First-principles data

Crystal & Functional & Activation energy from the adsorbed reactant [eV] \\
\hline
elementary step RuO₃(OH)* + * → RuO₄* + H* on Ru(0001) & RPBE//rev-vdW-DF2 & 0.97 \\